First-principles data

ZnRb4P2 (R-3m) was studied in PBEsol, where its ΔH_f equals -0.4 eV per atom.
Within r2SCAN, Al4InP3As2 (Imm2) ((001) plane strained biaxially by -3.6%, remaining dimensions unchanged) is found to have a calculated band gap of 1.6 eV.
Within r2SCAN+rVV10, InGeSbSe4 (R3m) is found to have a volume of 25 Å³/atom.
Within PBEsol, Al4GaSb5 (I-4m2) (remark: without LO-TO splitting) is found to have a highest Γ-point phonon frequency of 335 1/cm.
Within HSE06, Ir3Rb2CsSe6 (Cm) is found to have a density of 7.638 g/cm^3, a nearest-neighbor distance averaged over all atoms of 2.734 angstrom, an a of 6.719 angstrom, a b of 11.64 angstrom, a cell length c of 7.858 angstrom and a cell angle beta (conventional cell) of 106.6 deg.
HfZrO4 (HZO) (Pmn2_1) was studied in PBEsol, where its shear modulus (VRH average) equals 105.4 GPa, its VRH Young's modulus equals 277.9 GPa, its polycrystalline Poisson's ratio ν (Hill average) equals 0.318, its speed of sound (longitudinal, polycrystalline) equals 6.481 km s⁻¹ and its aggregate shear-wave velocity V_S equals 3.346 km s⁻¹.
Within PBEsol, PtAl2 (I4/mcm) (in the unit cell of Al2Cu) is found to have a density of states within about 0.4 eV of the Fermi energy of 0.317 states/eV per atom, a free-carrier plasma energy averaged over all directions of 7.220 eV, an ab-plane unscreened plasma frequency of 7.632 eV, a bare c-axis plasma frequency ω_p,c of 6.316 eV, an orientation-averaged ρλ product of 9.131 10⁻¹⁶ Ω m² and an in-plane ρλ product of 8.497 10⁻¹⁶ Ω m².
Within r2SCAN, ZnLi2Si (F-43m) is found to have a ΔH_f of -0.3 eV per atom.